Calculated properties

* PtPdV6SiGe3 (Pm): HISS (remark: doubtful: it includes the strain energy of another functional's geometry) PtPdV6Si4–PtPdV6Ge4 mixing energy (Pm endmembers as reference) 1.869 meV per atom
* PtPdV6Si2Ge2 (#6): SCAN (remark: doubtful: it includes the strain energy of another functional's geometry) PtPdV6Si4–PtPdV6Ge4 mixing energy (Pm endmembers as reference) 0.712 meV per atom